DFT results

Within r2SCAN on r2SCAN+rVV10 geometries, an unsupported (001) nanosheet comprising 6 cationic layers of orthorhombic Pca21-ZrO2 (polar axis ∥ c, per 1×2 cell (53 Å²): 2 adsorbed OH⁻ (+P face), 2 adsorbed H⁺ (−P face), 1 Ce_Zr (outermost cation layer, −P face)) (remark: not checked against measurements) is found to have a solution energy (taking up fluorite CeO2 and giving off monoclinic ZrO2) of -0.264 eV per Ce.